Simulation summary

fischesserite (Ag$_3$AuSe$_2$) was studied in DFT-r2SCAN, where its energy offset between the first and second valence bands equals 0.00 eV.

W$_2$MoTe$_2$Se$_4$ (#187) was studied in r2SCAN+rVV10, where its energy offset between the first and second valence bands equals 0.49 eV.

silver(I) sulfite (#14) was studied in DFT-r2SCAN, where its energy offset between the first and second valence bands equals 0.10 eV.

TlScSe$_2$ (#194) was studied in r2SCAN+rVV10, where its energy offset between the first and second valence bands equals 0.83 eV.

K2Th2S5 (Cmce) was studied in r2SCAN+rVV10, where its energy offset between the first and second valence bands equals 0.00 eV.

ordered MgSe$_{0.2}$S$_{0.8}$ (#139) was studied in DFT-r2SCAN, where its energy offset between the first and second valence bands equals 0.00 eV.

Within r2SCAN+rVV10, C$_{10}$H$_3$Cl$_6$NO (#4) is found to have an energy offset between the first and second valence bands of 0.17 eV.

Cs2SrMgI6 (Fm-3m) was studied in r2SCAN+rVV10, where its energy offset between the first and second valence bands equals 0.00 eV.

Within r2SCAN+rVV10, LaAgTeSe (#14) is found to have an energy offset between the first and second valence bands of 0.03 eV.

ordered Ag$_2$Se$_{0.5}$S$_{0.5}$ (#109) was studied in r2SCAN+rVV10, where its energy offset between the first and second valence bands equals 0.00 eV.

Rb₂AsBr₅ (I4mm) was studied in r2SCAN+rVV10, where its energy offset between the first and second valence bands equals 0.48 eV.

Within r2SCAN+rVV10, C$_6$H$_{15}$N$_3$O$_9$ (#4) is found to have an energy offset between the first and second valence bands of 0.00 eV.

C13H12N4O4 (P21) was studied in r2SCAN+rVV10, where its energy offset between the first and second valence bands equals 0.09 eV.

Within DFT-r2SCAN, CsLa(CO$_3$)$_2$ (#15) is found to have an energy offset between the first and second valence bands of 0.08 eV.

Ba$_3$In$_2$O$_4$S$_2$ (#139) was studied in DFT-r2SCAN, where its energy offset between the first and second valence bands equals 0.00 eV.

C15H17NO4 (P-1) was studied in r2SCAN+rVV10, where its energy offset between the first and second valence bands equals 0.32 eV.